First-principles data

| formula | space group | theory | E_f [eV per atom] |
|---|---|---|---|
| O₂Pb₃S | I4/mmm | r2SCAN | -0.87 |
| Al₄C₄Th | I4/m | LDA | -0.25 |
| Ba₂HfO₆Pt | Fm3̄m | HSEsol | -2.63 |
| NaPb₂RbS₃ | Cc | r2SCAN+rVV10 | -0.91 |
| Cu3MgCo4O12 | Im-3 | r2SCAN | -1.16 |
| AuNaS | Fddd | r2SCAN+rVV10 | -0.74 |
| Be2MoF6 | Amm2 | r2SCAN+U | -3.04 |
| benitoite-type BaGe₃O₉Ti | - | r2SCAN+rVV10 | -2.44 |